First-principles data

wurtzite-stannite copper zinc germanium sulfide (No. 31) by HSE06 => calculated band gap E$_g$ 1.83 eV; vs measured: band gap 2.1 eV (orthorhombic)
NiRu$_3$Pt$_3$ (No. 62) by r2SCAN => average volume per atom 14.0 Å³/atom
Zr$_4$W$_3$Mo$_3$Re$_2$(101) (No. 12) by r2SCAN => γ$_{surf}$ 3.05 J m⁻²
Mg$_{11}$As$_4$Se$_5$ (No. 119) by HSE06 => calculated band gap E$_g$ 2.23 eV
La8Ta6WSiO32 (P1) by r²SCANh => calculated smallest direct gap 4.12 eV
Ca$_{15}$Mg$_6$Sb$_4$As$_2$S$_{12}$ (No. 143) by HSE06 => calculated band gap E$_g$ 1.55 eV
Mg$_3$In$_4$ (No. 65) by r²SCAN+rVV10 => compression modulus 49 GPa
HfIr(010) (No. 63) by r2SCAN => γ$_{surf}$ 1.73 J m⁻²
Cu$_2$BeSiS$_4$ (No. 121) by r2SCAN => compression modulus 94 GPa
Ba3SnTe5 (P63) by r²SCAN+rVV10 => heat of formation -1.45 eV per atom
Sr$_4$InO$_5$ (No. 79) by r2SCAN => average volume per atom 16.8 Å³/atom
Co3Ni5 (P-6m2) by r2SCAN => average volume per atom 10.6 Å³/atom
CaMg$_7$WO$_4$(SO$_4$)$_7$ (No. 1) by r²SCAN0 => heat of formation -2.23 eV per atom
Ag$_2$BeSiSe$_2$S$_2$ (No. 7) by HSE06 => calculated band gap E$_g$ 2.97 eV
Ni$_4$Rh(121) (No. 87) by r2SCAN => workfunction 4.90 eV
YClF2 (Cmcm) by HSE06+D3 => heat of formation -3.75 eV per atom